Task: estimate the r²SCAN with spin-orbit coupling result for InSbSi2Te6 in R3 (temperature: 300, doping: 20).
Answer: transport effective mass of electrons for n = 10²⁰ cm⁻³ at room temperature 0.41 mₑ, (S²σ)_max for electron doping (CRTA, τ = 10 fs, T = 300 K) 13.5 μW/(cm K²), n-type PF_max (best axis, 300 K, τ = 10 fs) 19.5 μW/(cm K²), inertial (conductivity) effective mass at room temperature with 10²⁰ holes/cm³ 0.95 mₑ, p-type power factor maximised over carrier concentration at room temperature for a 10 fs scattering time 21.2 μW/(cm K²) and maximum p-type power factor along the best axis at room temperature (τ = 10 fs) 24.6 μW/(cm K²)